gas-phase ion-pair formation e⁻ + Sn(nBu)Cl3 → SnCl3⁻ + nBu⁺ (rearranged) + e⁻ / PBE0-D3(BJ)//ωB97X-D3(BJ) (remark: not checked against measurements) / thermochemical reaction threshold ΔE(0 K): 5.78 eV